First-principles data

1. barium magnesium fluoride(010) slab in Cmc2₁, 7.3 Å film: HSE06 hybrid DFT electron affinity χ 1.05 eV
2. H4CoO2Br2 in C2/m: DFT (PBEsol) unit cell dimension a 9.020 Å, b-axis length 8.350 Å, lattice parameter c 3.713 Å
3. SnMgRbCs in Amm2, antimony at the tin position (Sb_{Sn}) (site 1 of 2), 1 in 8: DFT-LDA (remark: doubtful) net spin magnetic moment per cell 0.007 μB, maximum local spin moment 0.000 μB
4. nickel germanate in Fd3̄m, boron at the germanium position (B_{Ge}), 1 in 4: DFT (PBEsol) (remark: doubtful: the moment doesn't fit the electron count, so bands are partly filled on this k-mesh) net spin magnetic moment per cell 16.2 μB, maximum local spin moment 1.579 μB
5. AlY₃Se₂(001) slab in Immm, 19.0 Å film: r²SCAN+rVV10 (remark: doubtful: it includes the strain energy of another functional's geometry) surface formation energy 1.20 J/m²
6. LiC₂HO₂(010) slab in P1̄, 4.7 Å film: HSE06@PBE valence band maximum below the vacuum level 7.19 eV
7. Ru2Ni in Cmcm: r2SCAN meta-GGA calculated electronic band gap 0.00 eV
8. Mg3Cd2ZnTe6 in P-4m2, Sb substituting for Te (site 2 of 3), 1 in 24: r2SCAN meta-GGA substitutional energy 2.07 eV
9. NaCoNi2O6 in C2/m, (010) surface, 12.5 Å film: DFT (PBEsol) maximum local spin moment 0.695 μB
10. Ga₃Zn₂Ca in P6/mmm: r2SCAN meta-GGA density of states within about 0.4 eV of the Fermi energy 0.313 states/eV per atom
11. cesium hexafluorostannate in Fm3̄m: vdW-DF3-opt1 G_Hill 6.82 GPa, Young's modulus E in the Hill approximation 18.25 GPa, elastic constant C11 27.09 GPa, elastic constant C12 14.61 GPa
12. Al₂SiTe in I4̄2d: DFT (PBEsol) (remark: without LO-TO splitting) highest-frequency Γ mode without LO–TO splitting 464 cm^-1
13. RhIr₅ in Amm2, palladium at the rhodium position (Pd_{Rh}), 1 in 6: r²SCAN+D3(BJ)-ATM substitutional energy 0.48 eV
14. Ti4BiN2S in P-6m2, (11-20) surface, 6.4 Å film: r²SCAN+SOC E_vac − E_F 3.77 eV
15. InPt₃ in C2/m, neutral platinum monovacancy (V_{Pt}) (site 3 of 3), 32-atom cell, Pt-rich: r²SCAN+SOC (remark: doubtful: it includes the strain energy of another functional's geometry) energy of formation 0.77 eV
16. Bi₂Ba₅P in P1̄, selenium at the phosphorus position (Se_{P}), 1 in 4: BEEF-vdW (remark: doubtful: it includes the strain energy of another functional's geometry) substitutional energy -1.37 eV